Relaxed structures from a DFT study of an adlayer of C2H5 on Al/Cu-terminated η2-CuAl(001) (axes b < c < a)

They can include metastable forms and reference structures, such as a clean host or a free molecule. Learned potentials proposed many of the starting structures, and made any amorphous part.

A slab (Al60C22Cu55H55), relaxed in rev-vdW-DF2 with the first 80 atoms held:
192
Lattice="11.861 0 0 -5.7262 10.3872 0 0 0 30" pbc="T T F"
Al 3.222 1.439 6
Cu 5.719 1.651 6.026
Al -0.295 3.516 6
Cu 2.202 3.728 6.026
Al 8.048 5.594 6
Cu -1.315 5.806 6.026
Al 4.531 7.671 6
Cu 7.028 7.883 6.026
Al 1.013 9.749 6
Cu 3.511 9.961 6.026
Al 8.217 1.863 6.053
Al 4.699 3.94 6.053
Al 1.182 6.018 6.053
Al -2.335 8.095 6.053
Al 6.008 10.173 6.053
Cu 1.074 1.818 7.314
Cu 9.417 3.895 7.314
Cu 5.9 5.973 7.314
Cu 2.382 8.05 7.314
Cu -1.135 10.128 7.314
Cu 10.333 1.429 7.399
Cu 6.815 3.507 7.399
Cu 3.298 5.584 7.399
Cu -0.219 7.662 7.399
Cu -3.737 9.739 7.399
Al 5.745 1.694 8.638
Al 2.228 3.772 8.638
Al -1.29 5.849 8.638
Al 7.054 7.926 8.638
Al 3.536 10.004 8.638
Al 2.954 0.985 8.86
Al -0.563 3.063 8.86
Al 7.78 5.14 8.86
Al 4.263 7.217 8.86
Al 0.745 9.295 8.86
Al 0.163 0.276 9.083
Al 8.507 2.353 9.083
Al 4.989 4.431 9.083
Al 1.472 6.508 9.083
Al -2.046 8.586 9.083
Cu 7.436 0.541 10.321
Cu 3.919 2.618 10.321
Cu 0.401 4.696 10.321
Cu -3.116 6.773 10.321
Cu 5.227 8.851 10.321
Cu 4.834 0.152 10.406
Cu 1.317 2.229 10.406
Cu -2.201 4.307 10.406
Cu 6.143 6.384 10.406
Cu 2.625 8.462 10.406
Al 9.552 0.107 11.668
Cu 0.189 0.319 11.694
Al 2.686 0.531 11.72
Al 6.035 2.185 11.668
Cu 8.532 2.397 11.694
Al -0.832 2.608 11.72
Al 2.517 4.262 11.668
Cu 5.015 4.474 11.694
Al 7.512 4.686 11.72
Al -1 6.34 11.668
Cu 1.497 6.551 11.694
Al 3.995 6.763 11.72
Al -4.518 8.417 11.668
Cu -2.02 8.629 11.694
Al 0.477 8.841 11.72
Cu 7.404 0.486 12.982
Cu 3.886 2.564 12.982
Cu 0.369 4.641 12.982
Cu -3.148 6.718 12.982
Cu 5.195 8.796 12.982
Cu 4.802 0.097 13.067
Cu 1.284 2.175 13.067
Cu -2.233 4.252 13.067
Cu 6.111 6.33 13.067
Cu 2.593 8.407 13.067
Al 0.214 0.362 14.305
Al 8.557 2.44 14.305
Al 5.04 4.517 14.305
Al 1.523 6.595 14.305
Al -1.995 8.672 14.305
Al 2.284 3.826 14.501
Al 2.924 0.985 14.646
Al 5.759 1.681 14.597
Al 7.761 5.101 14.607
Al 4.258 7.198 14.611
Al 7.1 7.889 14.631
Al 0.745 9.275 14.628
Al 3.536 10.057 14.584
Al -1.355 5.793 14.727
Al -0.518 3.087 14.782
Cu 4.168 3.014 16.043
Cu 0.674 5.08 16.005
Cu 3.192 5.428 16.033
Cu -0.312 7.506 16.043
Cu 5.478 9.267 16.039
Cu 7.669 0.97 16.126
Cu 10.208 1.348 16.091
Cu 6.687 3.344 16.067
Cu -3.784 9.527 16.094
Cu -2.81 7.169 16.281
Cu 3.171 1.007 17.024
Cu 7.723 5.281 16.995
Cu 4.274 7.377 16.981
Cu 0.782 9.459 17.009
Cu -0.752 3.461 17.238
Al 0.524 0.866 17.286
Al 2.038 3.36 17.333
Al 5.215 5.044 17.517
Al 1.72 7.075 17.48
Al 3.417 9.703 17.487
Al 5.607 1.549 17.643
Al 6.866 7.644 17.571
Al 8.693 2.775 17.655
Al -1.687 9.09 17.663
Al -2.031 5.508 18.241
H 0.539 4.078 18.861
C -0.413 4.557 19.134
H 3.081 2.115 19.151
C 2.675 3.141 19.247
H 3.576 3.764 19.159
H -0.057 5.608 19.195
H 5.082 7.424 19.217
H 5.697 9.043 19.231
C 0.305 0.896 19.255
H 2.333 5.57 19.325
H 8.369 0.528 19.43
C 2.132 6.649 19.4
H 3.144 7.093 19.407
C 6.018 8.005 19.369
H 0.011 9.027 19.428
H 1.935 9.326 19.353
C 2.908 9.852 19.419
H 11.161 0.5 19.463
H 0.231 1.967 19.466
H 7.159 2.822 19.505
H 5.549 3.721 19.533
C 5.452 4.813 19.502
H -0.874 7.546 19.484
C -1.018 8.637 19.533
H 4.632 0.618 19.554
C 5.53 1.248 19.645
C 8.246 2.906 19.616
H 6.494 5.161 19.573
H -2.994 7.362 19.573
H 6.356 0.523 19.733
H 7.876 5.969 19.667
H -4.007 9.68 19.676
H 8.38 3.988 19.759
C -2.954 6.299 19.856
C 1.383 0.245 20.108
H 2.277 0.868 20.188
C -0.842 4.033 20.497
H -0.701 2.954 20.558
C 2.075 3.313 20.639
H -1.884 4.211 20.709
C 1.472 6.964 20.741
C 3.565 9.462 20.735
H 1.229 2.652 20.832
H 1.738 4.338 20.822
C 4.712 5.268 20.758
H 4.529 6.345 20.795
C 6.488 7.791 20.803
H 3.769 8.388 20.797
H 9.652 1.722 20.869
C 8.659 2.183 20.908
H 3.742 4.79 20.874
H 0.489 6.487 20.861
H 1.313 8.039 20.892
C -1.54 9.019 20.917
H 4.514 9.985 20.91
C 5.402 1.983 20.982
H -4.422 8.287 21.002
H 1.045 0.043 21.139
H 4.456 2.522 21.058
H 6.618 6.737 21.053
H -2.546 8.635 21.105
H -1.594 10.1 21.072
H 7.95 1.389 21.169
H 6.199 2.708 21.184
H -0.258 4.493 21.308
H 2.81 3.079 21.425
C -2.684 6.162 21.362
H 5.761 8.202 21.522
H -1.622 6.254 21.626
H 2.104 6.612 21.577
H 2.904 9.71 21.585
H 5.301 5.012 21.658
H -0.887 8.614 21.71
H 5.428 1.252 21.81
H 8.662 2.88 21.763
H 8.821 5.197 21.755
H -3.219 6.929 21.937

A slab (Al60C22Cu55H55), relaxed in rev-vdW-DF2 with the first 80 atoms held:
192
Lattice="11.861 0 0 -5.7262 10.3872 0 0 0 30" pbc="T T F"
Al 3.222 1.439 6
Cu 5.719 1.651 6.026
Al -0.295 3.516 6
Cu 2.202 3.728 6.026
Al 8.048 5.594 6
Cu -1.315 5.806 6.026
Al 4.531 7.671 6
Cu 7.028 7.883 6.026
Al 1.013 9.749 6
Cu 3.511 9.961 6.026
Al 8.217 1.863 6.053
Al 4.699 3.94 6.053
Al 1.182 6.018 6.053
Al -2.335 8.095 6.053
Al 6.008 10.173 6.053
Cu 1.074 1.818 7.314
Cu 9.417 3.895 7.314
Cu 5.9 5.973 7.314
Cu 2.382 8.05 7.314
Cu -1.135 10.128 7.314
Cu 10.333 1.429 7.399
Cu 6.815 3.507 7.399
Cu 3.298 5.584 7.399
Cu -0.219 7.662 7.399
Cu -3.737 9.739 7.399
Al 5.745 1.694 8.638
Al 2.228 3.772 8.638
Al -1.29 5.849 8.638
Al 7.054 7.926 8.638
Al 3.536 10.004 8.638
Al 2.954 0.985 8.86
Al -0.563 3.063 8.86
Al 7.78 5.14 8.86
Al 4.263 7.217 8.86
Al 0.745 9.295 8.86
Al 0.163 0.276 9.083
Al 8.507 2.353 9.083
Al 4.989 4.431 9.083
Al 1.472 6.508 9.083
Al -2.046 8.586 9.083
Cu 7.436 0.541 10.321
Cu 3.919 2.618 10.321
Cu 0.401 4.696 10.321
Cu -3.116 6.773 10.321
Cu 5.227 8.851 10.321
Cu 4.834 0.152 10.406
Cu 1.317 2.229 10.406
Cu -2.201 4.307 10.406
Cu 6.143 6.384 10.406
Cu 2.625 8.462 10.406
Al 9.552 0.107 11.668
Cu 0.189 0.319 11.694
Al 2.686 0.531 11.72
Al 6.035 2.185 11.668
Cu 8.532 2.397 11.694
Al -0.832 2.608 11.72
Al 2.517 4.262 11.668
Cu 5.015 4.474 11.694
Al 7.512 4.686 11.72
Al -1 6.34 11.668
Cu 1.497 6.551 11.694
Al 3.995 6.763 11.72
Al -4.518 8.417 11.668
Cu -2.02 8.629 11.694
Al 0.477 8.841 11.72
Cu 7.404 0.486 12.982
Cu 3.886 2.564 12.982
Cu 0.369 4.641 12.982
Cu -3.148 6.718 12.982
Cu 5.195 8.796 12.982
Cu 4.802 0.097 13.067
Cu 1.284 2.175 13.067
Cu -2.233 4.252 13.067
Cu 6.111 6.33 13.067
Cu 2.593 8.407 13.067
Al 0.214 0.362 14.305
Al 8.557 2.44 14.305
Al 5.04 4.517 14.305
Al 1.523 6.595 14.305
Al -1.995 8.672 14.305
Al 2.945 0.947 14.595
Al 5.771 1.71 14.592
Al -0.586 3.029 14.605
Al 2.197 3.768 14.616
Al 7.766 5.144 14.63
Al 7.086 7.942 14.577
Al 0.748 9.27 14.607
Al 3.538 10.041 14.596
Al -1.291 5.835 14.667
Al 4.291 7.245 14.741
Cu 6.772 3.362 16.023
Cu 3.259 5.404 15.966
Cu -3.9 9.611 16.019
Cu 7.722 1.019 16.143
Cu 10.239 1.301 16.078
Cu 4.185 3.069 16.108
Cu -0.298 7.547 16.069
Cu 0.712 5.231 16.21
Cu -2.858 7.256 16.191
Cu 5.403 9.213 16.158
Cu 2.93 1.192 16.947
Cu -0.528 3.286 16.977
Cu 7.955 5.284 17.03
Cu 0.725 9.583 16.972
Cu 4.008 7.401 17.214
Al -1.787 9.192 17.448
Al 0.471 0.852 17.505
Al 5.478 1.418 17.52
Al 2.015 3.513 17.532
Al 5.446 4.921 17.483
Al 8.779 2.938 17.605
Al -1.436 5.652 17.648
Al 6.804 7.54 17.555
Al 3.429 9.866 17.672
Al 1.532 7.448 17.869
H 3.688 5.536 18.809
C 3.136 6.475 18.9
H 2.132 6.033 19.126
H -3.2 10.334 19.116
H 7.063 1.663 19.322
H -4.25 8.991 19.3
C -2.224 9.85 19.296
H 4.196 0.308 19.36
H 8.866 1.108 19.405
C 0.151 1.296 19.449
C 5.98 1.804 19.412
H 0.199 2.398 19.352
H 5.846 2.889 19.378
C 2.641 3.321 19.436
H 3.698 3.622 19.364
H -0.48 4.308 19.434
H 6.9 4.621 19.418
H -0.424 7.804 19.353
C 6.789 8.282 19.431
H 5.89 8.919 19.427
H 0.468 9.282 19.372
H 10.939 1.08 19.497
H 2.697 2.217 19.479
H 9.035 4.349 19.482
C 5.869 5.017 19.471
C -0.673 5.391 19.512
H 0.339 5.82 19.478
H 6.021 6.102 19.463
C 0.591 8.194 19.537
C 8.903 0.028 19.605
C 9.02 3.253 19.599
H 10.084 2.98 19.678
H 2.121 10.142 19.737
H 4.696 7.485 19.934
C 3.632 7.3 20.056
H 3.146 8.267 20.066
H -2.564 8.087 20.546
C -2.229 9.123 20.632
C 2.033 3.842 20.737
C 0.8 0.904 20.772
H 1.871 1.132 20.811
C 5.538 1.278 20.776
C 5.259 4.668 20.831
H 2.084 4.937 20.817
H 7.699 6.783 20.771
C 6.954 7.593 20.794
H 5.774 0.214 20.907
H 0.976 3.57 20.854
H -2.364 5.447 20.929
C -1.297 5.696 20.874
H 4.781 9.527 20.892
C 3.923 10.207 20.942
H 4.461 1.403 20.961
C 8.373 2.972 20.954
H 5.121 3.596 20.994
H 4.282 5.13 20.981
H 3.473 6.829 21.038
C 0.962 7.955 21.007
H -5.042 10.224 20.981
H 8.18 1.911 21.143
H 7.423 3.501 21.074
H -1.207 6.752 21.133
H -1.233 9.113 21.071
H 1.286 6.922 21.202
H 6.023 7.153 21.168
H 10.025 0.771 21.338
H 1.759 8.619 21.353
H -2.881 9.625 21.363
H 0.329 1.447 21.61
H 6.063 1.809 21.585
H 2.57 3.435 21.612
H 5.91 5.034 21.644
H 7.278 8.308 21.565
H -0.793 5.124 21.674
H 0.113 8.135 21.682
H 3.248 9.805 21.713
H 9.041 3.322 21.762

A slab (Al60C24Cu55H60), relaxed in rev-vdW-DF2 with the first 80 atoms held:
199
Lattice="11.861 0 0 -5.7262 10.3872 0 0 0 30" pbc="T T F"
Al 3.222 1.439 6
Cu 5.719 1.651 6.026
Al -0.295 3.516 6
Cu 2.202 3.728 6.026
Al 8.048 5.594 6
Cu -1.315 5.806 6.026
Al 4.531 7.671 6
Cu 7.028 7.883 6.026
Al 1.013 9.749 6
Cu 3.511 9.961 6.026
Al 8.217 1.863 6.053
Al 4.699 3.94 6.053
Al 1.182 6.018 6.053
Al -2.335 8.095 6.053
Al 6.008 10.173 6.053
Cu 1.074 1.818 7.314
Cu 9.417 3.895 7.314
Cu 5.9 5.973 7.314
Cu 2.382 8.05 7.314
Cu -1.135 10.128 7.314
Cu 10.333 1.429 7.399
Cu 6.815 3.507 7.399
Cu 3.298 5.584 7.399
Cu -0.219 7.662 7.399
Cu -3.737 9.739 7.399
Al 5.745 1.694 8.638
Al 2.228 3.772 8.638
Al -1.29 5.849 8.638
Al 7.054 7.926 8.638
Al 3.536 10.004 8.638
Al 2.954 0.985 8.86
Al -0.563 3.063 8.86
Al 7.78 5.14 8.86
Al 4.263 7.217 8.86
Al 0.745 9.295 8.86
Al 0.163 0.276 9.083
Al 8.507 2.353 9.083
Al 4.989 4.431 9.083
Al 1.472 6.508 9.083
Al -2.046 8.586 9.083
Cu 7.436 0.541 10.321
Cu 3.919 2.618 10.321
Cu 0.401 4.696 10.321
Cu -3.116 6.773 10.321
Cu 5.227 8.851 10.321
Cu 4.834 0.152 10.406
Cu 1.317 2.229 10.406
Cu -2.201 4.307 10.406
Cu 6.143 6.384 10.406
Cu 2.625 8.462 10.406
Al 9.552 0.107 11.668
Cu 0.189 0.319 11.694
Al 2.686 0.531 11.72
Al 6.035 2.185 11.668
Cu 8.532 2.397 11.694
Al -0.832 2.608 11.72
Al 2.517 4.262 11.668
Cu 5.015 4.474 11.694
Al 7.512 4.686 11.72
Al -1 6.34 11.668
Cu 1.497 6.551 11.694
Al 3.995 6.763 11.72
Al -4.518 8.417 11.668
Cu -2.02 8.629 11.694
Al 0.477 8.841 11.72
Cu 7.404 0.486 12.982
Cu 3.886 2.564 12.982
Cu 0.369 4.641 12.982
Cu -3.148 6.718 12.982
Cu 5.195 8.796 12.982
Cu 4.802 0.097 13.067
Cu 1.284 2.175 13.067
Cu -2.233 4.252 13.067
Cu 6.111 6.33 13.067
Cu 2.593 8.407 13.067
Al 0.214 0.362 14.305
Al 8.557 2.44 14.305
Al 5.04 4.517 14.305
Al 1.523 6.595 14.305
Al -1.995 8.672 14.305
Al 5.797 1.731 14.544
Al -1.245 5.918 14.532
Al 7.075 7.937 14.58
Al 0.727 9.283 14.61
Al 3.544 10.057 14.579
Al 2.994 0.988 14.728
Al -0.576 3.122 14.717
Al 2.181 3.708 14.761
Al 7.825 5.176 14.78
Al 4.275 7.264 14.779
Cu 10.21 1.346 16.031
Cu 6.779 3.345 15.991
Cu 3.185 5.479 16.046
Cu -0.319 7.527 16.02
Cu -3.777 9.551 16.008
Cu 7.706 1.005 16.123
Cu 4.186 3.064 16.128
Cu 0.661 5.173 16.124
Cu -2.883 7.149 16.133
Cu 5.462 9.235 16.07
Al 0.573 0.97 16.936
Cu 0.853 9.445 16.973
Al 5.464 5.168 17.087
Cu 2.979 1.176 17.166
Cu -0.369 3.236 17.164
Cu 7.825 5.311 17.288
Cu 4.384 7.294 17.3
Al 5.536 1.426 17.46
Al 1.822 7.177 17.498
Al -1.718 9.095 17.459
Al 3.348 9.612 17.503
Al 8.864 2.96 17.596
Al -1.417 5.553 17.557
Al 6.867 7.725 17.685
Al 2.099 3.167 18.421
H 10.227 0.764 18.834
H -5.304 10.16 18.773
H 6.787 3.699 19.005
C 6.716 4.788 19.014
H 5.608 4.957 19.023
C 2.135 1.105 19.133
H -0.003 1.493 19.101
C 9.438 0.128 19.25
H 2.816 0.253 19.202
H -0.513 3.8 19.202
H 3.723 4.946 19.188
H -3.648 9.092 19.207
H 6.672 0.387 19.342
C 0.699 0.681 19.345
H 8.565 0.784 19.254
C 6.245 1.405 19.344
H 7.132 2.043 19.268
H 4.449 3.339 19.274
H 0.358 6.59 19.336
H -1.57 7.205 19.345
C 4.403 7.592 19.338
H -0.215 8.813 19.293
H -0.953 10.361 19.283
H -2.771 5.965 19.38
C 1.386 6.946 19.433
H 3.52 8.229 19.388
H 5.247 8.277 19.427
C -1.196 9.303 19.395
C 3.553 3.918 19.537
C -1.688 6.123 19.475
H -3.478 7.441 19.488
C -4.24 8.222 19.496
H 10.13 2.477 19.599
C 9.166 2.997 19.619
C 0.51 3.668 19.584
H 9.428 4.057 19.659
H 0.833 4.71 19.679
H 1.969 6.061 19.716
H 2.471 1.736 19.975
H 1.508 9.029 20.202
H 0.46 0.418 20.38
C 7.113 5.297 20.394
H 6.938 6.356 20.501
H 8.153 5.096 20.647
H 5.077 5.937 20.645
C 4.337 6.722 20.571
C 1.462 7.988 20.557
H 4.5 1.342 20.701
C 5.55 1.656 20.681
H 3.366 6.254 20.7
C 4.06 10.192 20.702
C -1.682 9.156 20.833
H 4.849 9.449 20.816
H 5.567 2.718 20.945
C -1.299 5.749 20.906
C 8.506 2.635 20.951
C 0.4 3.04 20.994
C 7.18 8.399 20.967
H 8.274 1.573 21.051
H -0.557 2.52 21.13
H 7.576 3.168 21.136
C 3.35 3.902 21.058
H -1.466 4.692 21.134
H -0.248 5.966 21.138
H -2.031 8.153 21.084
H -2.499 9.853 21.061
H 10.139 0.708 21.226
H 6.507 4.792 21.168
H 2.339 7.837 21.195
H 0.59 7.92 21.223
H 6.151 8.111 21.19
H 1.184 2.318 21.252
H -4.563 9.432 21.316
H 3.189 9.829 21.265
H 2.502 4.527 21.372
H 6.059 1.117 21.499
H 3.164 2.893 21.452
H 4.474 7.365 21.463
H -0.864 9.402 21.531
H 4.233 4.277 21.601
H -1.907 6.318 21.632
H -4.047 7.798 21.637
H 9.183 2.894 21.787
H 0.444 3.826 21.762

A slab (Al60C24Cu55H60), relaxed in rev-vdW-DF2 with the first 80 atoms held:
199
Lattice="11.861 0 0 -5.7262 10.3872 0 0 0 30" pbc="T T F"
Al 3.222 1.439 6
Cu 5.719 1.651 6.026
Al -0.295 3.516 6
Cu 2.202 3.728 6.026
Al 8.048 5.594 6
Cu -1.315 5.806 6.026
Al 4.531 7.671 6
Cu 7.028 7.883 6.026
Al 1.013 9.749 6
Cu 3.511 9.961 6.026
Al 8.217 1.863 6.053
Al 4.699 3.94 6.053
Al 1.182 6.018 6.053
Al -2.335 8.095 6.053
Al 6.008 10.173 6.053
Cu 1.074 1.818 7.314
Cu 9.417 3.895 7.314
Cu 5.9 5.973 7.314
Cu 2.382 8.05 7.314
Cu -1.135 10.128 7.314
Cu 10.333 1.429 7.399
Cu 6.815 3.507 7.399
Cu 3.298 5.584 7.399
Cu -0.219 7.662 7.399
Cu -3.737 9.739 7.399
Al 5.745 1.694 8.638
Al 2.228 3.772 8.638
Al -1.29 5.849 8.638
Al 7.054 7.926 8.638
Al 3.536 10.004 8.638
Al 2.954 0.985 8.86
Al -0.563 3.063 8.86
Al 7.78 5.14 8.86
Al 4.263 7.217 8.86
Al 0.745 9.295 8.86
Al 0.163 0.276 9.083
Al 8.507 2.353 9.083
Al 4.989 4.431 9.083
Al 1.472 6.508 9.083
Al -2.046 8.586 9.083
Cu 7.436 0.541 10.321
Cu 3.919 2.618 10.321
Cu 0.401 4.696 10.321
Cu -3.116 6.773 10.321
Cu 5.227 8.851 10.321
Cu 4.834 0.152 10.406
Cu 1.317 2.229 10.406
Cu -2.201 4.307 10.406
Cu 6.143 6.384 10.406
Cu 2.625 8.462 10.406
Al 9.552 0.107 11.668
Cu 0.189 0.319 11.694
Al 2.686 0.531 11.72
Al 6.035 2.185 11.668
Cu 8.532 2.397 11.694
Al -0.832 2.608 11.72
Al 2.517 4.262 11.668
Cu 5.015 4.474 11.694
Al 7.512 4.686 11.72
Al -1 6.34 11.668
Cu 1.497 6.551 11.694
Al 3.995 6.763 11.72
Al -4.518 8.417 11.668
Cu -2.02 8.629 11.694
Al 0.477 8.841 11.72
Cu 7.404 0.486 12.982
Cu 3.886 2.564 12.982
Cu 0.369 4.641 12.982
Cu -3.148 6.718 12.982
Cu 5.195 8.796 12.982
Cu 4.802 0.097 13.067
Cu 1.284 2.175 13.067
Cu -2.233 4.252 13.067
Cu 6.111 6.33 13.067
Cu 2.593 8.407 13.067
Al 0.214 0.362 14.305
Al 8.557 2.44 14.305
Al 5.04 4.517 14.305
Al 1.523 6.595 14.305
Al -1.995 8.672 14.305
Al 2.244 3.823 14.549
Al 7.082 7.991 14.468
Al 3.536 10.051 14.544
Al 5.76 1.716 14.589
Al 7.769 5.13 14.63
Al -1.259 5.857 14.608
Al 0.752 9.273 14.623
Al -0.557 3.067 14.67
Al 4.293 7.216 14.742
Al 3.033 1.116 15.088
Cu -3.862 9.581 15.931
Cu 10.224 1.304 16.024
Cu 3.274 5.365 16.028
Cu 7.712 0.964 16.092
Cu 6.764 3.328 16.09
Cu -2.88 7.19 16.051
Cu -0.343 7.542 16.069
Cu 5.362 9.262 16.083
Cu 4.279 3.049 16.188
Cu 0.697 5.251 16.268
Cu 1.957 3.143 16.881
Al 0.662 1.048 17.019
Cu 7.89 5.234 17.015
Cu 0.678 9.521 17.005
Cu -0.482 3.277 17.081
Cu 3.971 7.408 17.178
Al 6.674 7.46 17.16
Al -1.842 9.301 17.439
Al 5.637 1.373 17.537
Al 8.877 2.902 17.528
Al 5.433 4.994 17.627
Al -1.479 5.576 17.568
Al 3.387 9.874 17.603
Al 1.45 7.263 17.9
H 2.864 4.56 18.926
H 4.221 6.629 19.003
C 6.963 7.97 19.035
H -3.856 8.285 18.95
H -3.584 10.268 19.005
C 3.12 6.739 19.06
C -2.542 9.996 19.244
H 6.177 9.999 19.212
H 3.704 0.577 19.291
H 8.656 5.286 19.327
H 0.129 8.892 19.328
H 8.069 0.753 19.388
H 10.052 1.71 19.417
C 9.559 2.695 19.436
H -1.458 3.413 19.415
C -2.266 5.876 19.422
H -2.608 6.918 19.393
H -0.572 7.328 19.425
C 5.659 1.789 19.498
H 6.515 2.481 19.484
C 0.392 7.836 19.546
H 1.97 9.466 19.52
C 2.821 10.158 19.513
H 4.77 2.43 19.582
H 1.453 5.374 19.594
C 2.556 5.403 19.564
H 6.976 7.033 19.596
H 6.519 4.276 19.737
C 5.583 4.851 19.691
H 5.073 8.733 19.724
C 6.13 9.014 19.722
H 2.966 7.53 19.803
H 4.799 4.109 19.879
H 2.905 5.21 20.595
C -2.487 9.339 20.628
H 0.434 10.312 20.599
C 8.789 2.872 20.743
H -3.112 8.44 20.702
C 5.737 0.921 20.757
H 8.221 3.812 20.779
H -0.91 4.769 20.792
C -1.631 5.602 20.791
H 5 6.721 20.799
H 6.437 9.184 20.77
H 2.362 2.13 20.902
H 8.073 2.061 20.901
C 5.589 5.8 20.908
H -1.471 9.051 20.91
C 3.496 10.096 20.884
H 10.121 0.336 20.953
H 1.084 3.338 20.991
C 0.876 7.723 20.994
H 4.75 0.797 21.21
H 6.609 6.106 21.186
H -1.108 6.486 21.162
H 1.782 8.311 21.191
H 3.796 9.076 21.165
H 1.097 6.686 21.278
H -2.854 10.04 21.4
H 6.358 1.41 21.524
H -2.396 5.363 21.546
H 0.196 1.049 21.597
C 1.701 2.663 21.612
H 9.469 2.871 21.613
H 8.526 0.055 21.667
H 0.123 8.09 21.714
H 5.19 5.272 21.791
C 0.775 1.649 22.317
H 5.206 3.091 22.494
H 1.336 0.936 22.944
Al 2.77 3.697 22.924
H 0.046 2.152 22.974
H -0.051 5.115 23.009
H 2.305 6.159 23.306
C 4.592 3.101 23.412
H 4.529 2.033 23.698
C 1.976 5.252 23.853
C 0.443 5.256 23.982
H 5.418 4.961 24.24
H 0.057 6.198 24.406
C 5.306 3.9 24.514
H 0.093 4.442 24.636
H 6.317 3.513 24.723
H 2.444 5.353 24.849
H 4.748 3.876 25.462
